| Crystal | Space group | System | Method | Volume [Å³ per atom] |
|---|---|---|---|---|
| Co5Pd | R32 | -2% uniaxial strain along [1-100] | EAM (force field) | 11.8 |